Calculated properties

Crystal & Case & Theory & Remark & Theoretical mean energy of the minority-spin C p level in the gap (above the valence band edge) [eV] & Theoretical bottom of the minority-spin C p level in the gap (above the valence band edge) [eV] & Theoretical top of the minority-spin C p level in the gap (above the valence band edge) [eV] & Filling of the minority-spin C p level in the gap [%] & Share on C of the minority-spin C p level in the gap [%] \\
\hline
C-doped InAlP$_{2}$ (P-4m2, 3.12% of In sites substituted, 3.4×10²⁰ cm⁻³) & ordered alloy, neutral dopant supercell, cell not relaxed after doping (undoped r2SCAN lattice), m site, no spin-orbit & TASK on r2SCAN geometries & not checked against measurements; another form is close in energy, and other methods may prefer it & 1.63 & 1.54 & 1.67 & 0.0 & 37 \\